DFT results

RbBS$_{2}$ (R-3c) by Boltzmann equation in r²SCAN => mean width of the phonons, as a share of their frequency, at 300 K by the Boltzmann equation in r2SCAN 18.86 %